Calculated properties

Crystal & Space group & Method & Remark & Average electron effective mass [m0] \\
\hline
SnSi5C6 & P3m1 & SCAN & - & 0.41 \\
SnPbZrTiO6 & Pmm2 & PBE & doubtful & 0.98 \\